First-principles data

When the (100) facet of monoclinic PbSn2GeTe4 in #8 is calculated with r2SCAN+rVV10, the surface energy γ is 0.3 J/m^2.
When hexagonal Ni2FeS3 in #193 is calculated with Meep, on r2SCAN with the gap of HSE06, the wire-grid polarizer extinction ratio at 193 nm is 38.1 dB and the TM transmittance of the wire-grid polarizer at 193 nm is 29 %.
We ran G0W0 from r2SCAN on eta-Ti4Zn2N and found that its G0W0 electron lifetime at 2 eV is 3.8 fs, its electron inelastic mean free path λ at 2 eV in the G0W0 approximation is 0.6 nm, its electron inelastic mean free path λ at 5 eV in the G0W0 approximation is 0.2 nm, its G0W0 hole lifetime at 2 eV is 2.9 fs and its hole λ_inel (2 eV, G₀W₀) is 0.5 nm.
We ran r2SCAN+U on SrNiCo2O6 in Cmcm and found that its theoretical direct band gap is 1.86 eV.
We ran r2SCAN meta-GGA on cubic Cd6Si5Sb12 in #217 and found that its average volume per atom is 34 Å^3/atom.
When PdPtS2 in Pmmm is calculated with r2SCAN meta-GGA, the shear modulus of elasticity is 28 GPa and the Young modulus is 79 GPa.
When tetragonal KIn3Se4 in #97 (temperature: 600, bands: hse06, carriers: electrons, doping: 19) is calculated with AMSET without the carriers' screening of phonons (r2SCAN's bands fitted to HSE06's, with spin-orbit coupling), the μe (AMSET, 600 K) is 7 cm²/(V s), the second-best-axis μn at 600 K computed with AMSET is 4 cm²/(V s), the Fröhlich scattering fraction for electrons in the impurity-free crystal at 600 K is 97 %, the intrinsic electron–polar-phonon scattering rate at 600 K is 525.8 per ps, the μe (n = 10¹⁹ cm⁻³, 600 K, AMSET) is 7 cm²/(V s) and the electrical conductivity at an electron concentration of 10¹⁹ cm⁻³ and 600 K (AMSET) is 11 S/cm.
We ran HSE06 hybrid DFT on BiIn7Sb2Te6 in C2 and found that its theoretical E_gap is 0.8 eV.
We ran r2SCAN meta-GGA on the (0001) surface of NaY2Hf4C2N5 in R-3m and found that its valence band maximum below the vacuum level is 1.2 eV.
When (NO2)(SO3F) in R3m is calculated with HSE06 hybrid DFT, the theoretical E_gap is 3.0 eV.
When hexagonal Ti3Mo2Ge3 in #193 is calculated with r2SCAN meta-GGA, the bulk elastic modulus is 168 GPa.
When tetragonal Zn2GeS4 in #121 is calculated with r2SCAN meta-GGA, the magnetic moment per atom is 0.0 μB per atom.
We ran r2SCAN meta-GGA on ZrRuRhAl in P4/nmm and found that its magnetic moment per atom is 0.0 μB per atom.
When orthorhombic ScTa2C3 in #71 is calculated with r2SCAN, from the optical spectrum, the ωp,intra is 5.37 eV.
When orthorhombic RbBa2GaTe4 in #62 (temperature: 300) is calculated with Boltzmann equation in PET-MAD, on a structure that the potential relaxed and DFT didn't, the average κL at 300 K (MLIP, BTE) is 0.27 W/mK, the κL along the highest-κL direction (BTE, MLIP, 300 K) is 0.30 W/mK, the lowest principal lattice thermal conductivity (LTC) at 300 K from a phonon BTE calculation with a machine learning potential (MLP) is 0.24 W/mK, the ratio of maximum to minimum directional lattice thermal conductivity at 300 K from the Boltzmann transport equation with a machine learning interatomic potential is 1.27, the κL,avg (300 K, isotopically pure, BTE, MLIP) is 0.27 W/mK and the mean ratio of phonon linewidth to phonon frequency at 300 K from the Boltzmann equation with MLIP force constants is 7.35 %.
When monoclinic U2Cr2C3 in #12 is calculated with r2SCAN meta-GGA, the width of the photon-energy interval showing hyperbolic behaviour is 0.00 eV, the C* is 5, the lightness L* is 79, the color coordinate a* is -1, the b* value is 4 and the smallest principal plasma frequency ħω_p is 1.34 eV.
We ran r2SCAN meta-GGA on monoclinic Ti3SnO7 in #11 and found that its magnetic moment per atom is 0.0 μB per atom.
When Rb12Th6Se19 in P-1 is calculated with r2SCAN+rVV10, the average volume per atom is 34 Å^3/atom.
We ran r2SCAN+rVV10 on rhombohedral ZnGa4P4S in #160 and found that its average volume per atom is 20 Å^3/atom.
When tetragonal ordered Hg0.25Cd0.75Se in #115 is calculated with r2SCAN+rVV10, the average volume per atom is 29 Å^3/atom.
When orthorhombic Cs2BaCdBiAs in #26 is calculated with r2SCAN+rVV10, the magnetic moment per atom is 0.0 μB per atom.
When hexagonal K2PtTe in #194 is calculated with r2SCAN+rVV10, the ΔEf is -0.6 eV/atom.
When trigonal Bi2GaAsTe6 in #156 is calculated with r2SCAN+rVV10, the ρ_calc is 6.76 g/cc, the signed distance to the hull of all other phases (positive above) is 51 meV atom⁻¹ and the cohesive energy of the solid is 2.81 eV/atom.
We ran r2SCAN meta-GGA on W3O6(BO3)2 in P-3 and found that its ΔEf is -2.3 eV/atom.
When orthorhombic BeAl2GeN4 in #31 is calculated with HSE06 hybrid DFT, the theoretical direct band gap is 5.27 eV, the theoretical Eg^SOC is 5.27 eV, the ρ_calc is 4.06 g/cc and the signed distance to the hull of all other phases (positive above) is 21 meV atom⁻¹.
When ZnGa4ON4 in R3m (temperature: 300, grain: 20) is calculated with DFT (PBEsol), the phonon thermal conductivity κph in the best heat-conducting direction at 300 K (Boltzmann transport, PBEsol functional) is 80.69 W/mK, the PBEsol-BTE mean phonon thermal conductivity at 300 K neglecting phonon-isotope scattering is 77.11 W/mK, the PBEsol-BTE ratio of four-phonon to total scattering for heat-transporting modes at T = 300 K is 7.0 %, the phonon mean free path at 50% cumulative lattice thermal conductivity at 300 K (BTE, PBEsol) is 225.1 nm, the lattice thermal conductivity along the a axis at 300 K from the Boltzmann transport equation with the PBEsol functional is 80.69 W/mK and the b-axis lattice thermal conductivity κ_lat at 300 K (PBEsol, phonon BTE) is 80.69 W/mK.
When AlB2-type yttrium diboride is calculated with r2SCAN, from the Fermi surface, the mean free-carrier plasma frequency ωpl is 5.20 eV.
We ran r2SCAN+D4 on orthorhombic bismuthyl fluoride in #62 and found that its ρ_calc is 9.39 g/cc. Experiment gives BiOF (E0_1 type, P4/nmm) a density of 9.1 g/cm³.
We ran r2SCAN+rVV10 on trigonal Mg2HgTe3 in #156 and found that its theoretical E_gap is 1.0 eV.
When tetragonal Cs2Rb4Mn2O5 in #136 (temperature: 300) is calculated with Boltzmann equation in r2SCAN+U, the mean fractional linewidth ⟨Γ/ω⟩ at T = 300 K from the r2SCAN+U phonon Boltzmann equation is 25.96 %.
When LiBSe2 in I-42d is calculated with an optimally tuned hybrid with spin-orbit coupling, the theoretical E_gap is 3.3 eV.
When orthorhombic ordered Hf2W0.5Mo0.5Te2 in #65 is calculated with r2SCAN+rVV10, the average volume per atom is 23 Å^3/atom.